splitting of Ta(CH$_{3}$)$_{3}$Cl$_{2}$* into Ta(CH$_{3}$)$_{2}$Cl$_{2}$* and CH$_{3}$* on the aluminum-terminated (110) face of Al$_{3}$Ta already carrying 17.2 adsorbed hydrogen atoms per square nanometer, supercell area of 1.4 nm²; harmonic transition-state theory on rev-vdW-DF2 (remark: this method missed its lab check on clean surfaces' barriers; the surface itself rearranges; the layer rearranges into a higher form than its reference, and a lower one may exist; the search may have missed a lower arrangement of the layer; may include a further rebuilding of the surface; only an estimate, as no saddle converged; may be too fast, as any rise to the separated fragments isn't counted; DFT didn't follow the whole path); log10(k$_{f}$/s⁻¹) at 200 °C 2.0; log10(k$_{f}$/s⁻¹) at 300 °C 3.8; log10(k$_{f}$/s⁻¹) at 400 °C 5.1
amorphous InGaZnO4 with 6.9 OH per nm², reaction OH* + AcOH → OAc* + H2O (surface group's replacement), 1.16 nm² cell; r²SCAN+rVV10 (remark: one patch of a glass that a learned potential made; charges from the smooth valence density); q$_{Bader}$(reacting Ga) at the TS 1.90 e; q$_{Bader}$(reacting H) at the TS 0.67 e
CH$_{3}$CH$_{2}$OH* dissociation to CH$_{2}$CH$_{2}$OH* + H* at the (111) surface of platinum; rev-vdW-DF2; carbon-hydrogen distance in the activated complex (bond being broken) 1.47 Å; magnitude of the imaginary vibrational wavenumber at the saddle point, slab kept rigid 907 cm^-1; net adsorbate charge at the transition state from Bader analysis 0.21 e; ZPE correction to the forward barrier -0.13 eV
rearranged a-Si$_{3}$N$_{4}$ slab with NH$_{2}$ and NH species, one impact of a neutral 5 eV H atom, normal incidence, aimed 0.1 Å from the highest Si atom, on a line passing 0.60 Å from H 0.7 Å above the top and 0.66 Å from N at the top, slab at 0 K, depth measured below the host's highest atom, negative above it; r²SCAN molecular dynamics (remark: one trajectory, not a mean; a learned potential made the glass); depth of the incident particle at 12 fs -0.49 Å; depth of the incident particle at 15.6 fs -0.02 Å; depth of the incident particle at 67.9 fs -0.92 Å; depth of the incident particle at 123.2 fs -0.10 Å; depth of the incident particle at 165.7 fs -0.76 Å; depth of the incident particle at 230 fs 0.24 Å
initially clean Cu(100) with 7.9 Cl atoms added per nm², recoil ejection of Cu from the surface, outward normal kick of 6.237 eV, Cu site with 8 Cu-Cu and 2 Cu-Cl bonds to the surface, 1.66 Å down from the uppermost atom, 1.01 nm² surface cell at 0 K, one trajectory; r²SCAN molecular dynamics; rise in potential energy 13.53 fs into the simulation 0.65 eV; rise in potential energy 24.96 fs into the simulation 1.37 eV; rise in potential energy 40.33 fs into the simulation 1.18 eV; rise in potential energy 53.88 fs into the simulation 1.67 eV; rise in potential energy 70.95 fs into the simulation 2.66 eV; rise in potential energy 89.69 fs into the simulation 3.13 eV
amorphous In-Ga-Zn-O (In:Ga:Zn = 3:1:2), In atom (neighbours O at 2.02, 2.10, 2.18 and 2.49 Å; H at 1.70 Å; nearest metal In at 3.19 Å; 1.7 Å from the defect) at an O vacancy with one H 2.3 Å away (charge -1; as H on metal; the missing O was bonded to 3 In and 1 Ga; the metals nearest to the vacant site are Ga at 1.8 Å, In at 2.1 Å, In at 2.3 Å, In at 2.7 Å and Zn at 3.0 Å); r2SCAN meta-GGA (remark: not checked against measurements; a learned potential made the glass; the structure isn't a minimum in HSE06; it may ionize in a larger cell; metals trap two of the electrons, and in HSE06 such forms are almost never as stable as charge +1; without the cell's charged background, about 0.2 eV higher per unit of positive charge; with the core hole its sign may differ); initial-state In 1s core-level shift (CLS) from the mean In binding energy in the defect-free film 0.14 eV; initial-state ΔBE(In 1s) vs. the same atom without the defect -0.18 eV
monoclinic hafnium(IV) oxide (P2$_{1}$/c, #14), Sr–Al complex (Sr$_{\mathrm{Hf}}$–Al$_{\mathrm{Hf}}$), in the q = -3 charge state; r2SCAN meta-GGA; net Bader charge of one oxygen atom located 3.1 Å from the center of the defect, for the lower-valued of 2 kinds of site there -1.41 e; q$_{Bader}$(O) for one atom 3.1 Å from the defect center (higher of 2 distinct values at this distance) -1.34 e; mean Bader charge on 2 O atoms at 3.3 Å from the defect centre -1.29 e; net Bader charge of one oxygen atom located 3.4 Å from the center of the defect, for the lower-valued of 2 kinds of site there -1.43 e; q$_{Bader}$(O) for one atom 3.4 Å from the defect center (higher of 2 distinct values at this distance) -1.29 e; net Bader charge of one oxygen atom located 3.8 Å from the centre of the defect -1.42 e
ferroelectric orthorhombic (Pca2_1) Hf$_{0.5}$Zr$_{0.5}$O$_{2}$(111) sandwiched between short-circuited Ir(111) electrodes, 6 cation planes thick, ordered alloy, fcc Ir strained to fit the film, abrupt single-domain model, polarization counted from cubic fluorite, with 1 O removed for each outermost cation at its top interface, polarized toward the top interface; r²SCAN+rVV10 (remark: not checked against measurements); normalized out-of-plane polarization P/P$_{bulk}$ in the middle of the film 74 %
reaction CoCp2* → Co(Cp)* + (Cp)* on Co/Si-terminated CoSi(100); harmonic transition-state theory on r²SCAN+rVV10//rev-vdW-DF2 (remark: the same calculation in rev-vdW-DF2 missed its lab check on barriers; the energy of spin polarization is rev-vdW-DF2's; may be off by tenths of an eV, from the treatment of spin; may be too high, as its change with spin is borrowed; the path may rise further; only an estimate, as no saddle converged; the slab's lower magnetic state isn't used); log10(k$_{f}$/s⁻¹) at 200 °C -1.3; log10(k$_{f}$/s⁻¹) at 300 °C 1.2; log10(k$_{f}$/s⁻¹) at 400 °C 3.0; common logarithm of the rate constant of the back reaction in s⁻¹ per site, at 300 °C and unit coverages -16.0
Ta5N6 (P63/mcm), O migration by the interstitial mechanism, in the fastest direction, along [001]; PBEsol + harmonic transition-state theory on rescaled r²SCAN geometries and vibrations (remark: not checked against measurements; the real crystal is probably full of vacancies, unlike this ideal one; a lower path may have been missed; most of the impurity would be trapped at vacancies, so a measured diffusivity would be lower); common logarithm of the diffusion constant in m² s⁻¹ at 100 °C -30.1; common logarithm of the diffusion constant in m² s⁻¹ at 400 °C -19.3; common logarithm of the diffusion constant in m² s⁻¹ at 800 °C -14.3; Arrhenius activation energy E$_{a}$ of diffusion at 400 °C 1.79 eV; log₁₀[D₀/(m² s⁻¹)] at 400 °C -5.9
α-aluminum(III) oxide, Cl–C complex (Cl$_{\mathrm{O}}$–C$_{\mathrm{O}}$), charge 0, spin 1/2, about C1 symmetry, nucleus: Al with 5 O at 1.84 to 2.22 Å and 1 C at 1.97 Å, 1.97 Å from the atom with the most spin; PBEsol on HSE06 geometries (remark: the isotropic part lacks core polarization); isotropic ²⁷Al HFCC 29.7 MHz; b(²⁷Al) = (A$_{∥}$ − A$_{iso}$)/2 4.12 MHz
amorphous In-Ga-Zn oxide (In:Ga:Zn = 1:3:2), In atom (bonded to 4 O; 2.91 Å from the defect) at interstitial H (charge -1; as H on metal; nearest metals Ga at 1.8 Å, Zn at 1.8 Å, Zn at 2.8 Å, In at 2.9 Å and Ga at 3.1 Å); LAK on r²SCAN geometries (remark: such values missed their lab check, which had only other elements; a learned potential made the glass; usually not the lowest form at this charge); ¹¹⁵In NMR quadrupolar coupling parameter C_Q -212 MHz
baddeleyite (zirconium(IV) oxide), Hf–Al complex (Hf$_{\mathrm{Zr}}$–Al$_{\mathrm{Zr}}$), charge 0, spin 1/2, about C1 symmetry, nucleus: Zr with 7 O at 2.03 to 2.33 Å, 2.33 Å from the atom with the most spin; HSE06 hybrid DFT (remark: a lower, rearranged state exists; the isotropic part is numerically unsure by about 3 MHz; the isotropic part lacks core polarization); isotropic component of the ⁹¹Zr hyperfine tensor 9.07 MHz
pristine (100) face of ZrN, ordered monolayer of the phosphonic acid C4H11O3P (R-PO(OH)2 → RPO3H* + ½ H2, R = butyl); r²SCAN+rVV10 on rev-vdW-DF2 geometries (remark: not checked against measurements; a small difference, which magnifies errors); incremental reaction energy per added molecule (3.18 → 3.82 nm⁻², negative if exothermic) -4.2 eV; incremental reaction energy per added molecule (3.82 → 4.77 nm⁻², negative if exothermic) -4.5 eV
NiSi thermal ALD (Ni(CO)$_{4}$ pulse, then SiHCl$_{3}$ pulse, then H$_{2}$ pulse) on the Ni/Si-terminated (010) face of NiSi, axes b < a < c, doses: 10 Pa for 2 s then 100 Pa for 10 s then 100 Pa for 10 s, with 5 s purges; a mean-field microkinetic model on rev-vdW-DF2 (worse than guessing on published processes) (remark: this model missed its lab check; growth from the precursor alone may be false; the model has no sink for the precursor's carbon, so any that stays limits growth; saturation is unsure, as dense layers rebuild the surface; unlimited, CVD-like growth from an endless supply of gas, off the film's composition, with solid C favoured); net growth per cycle (GPC) of Ni at 200 °C 150 atoms/nm²; net growth per cycle (GPC) of Si at 200 °C 0.26 atoms/nm²; net growth per cycle (GPC) of Ni at 300 °C 1600 atoms/nm²; net growth per cycle (GPC) of Si at 300 °C 0.59 atoms/nm²; net growth per cycle (GPC) of Ni at 400 °C 14000 atoms/nm²; net growth per cycle (GPC) of Si at 400 °C 1.9 atoms/nm²
p(2×2) asymmetric-dimer reconstruction of clean Ge(100), Mg atom (in C5H5Mg; bonded to 5 C, and to 2 Ge of the surface) of the adsorbed product of the step MgCp2 → Mg(C5H5)* + C5H5*, adsorbed at a surface density of 0.78 × 10¹⁴ per cm²; r²SCAN+rVV10 (remark: the product may have lower forms); minimum bond distance r$_{min}$(Mg–C) 2.33 Å; length of the longest magnesium–carbon bond 2.34 Å; min. Mg-Ge bond length (to surface) 2.73 Å; maximum Mg–Ge bond distance to the substrate 2.75 Å; height relative to the topmost heavy atom of the surface before adsorption 1.5 Å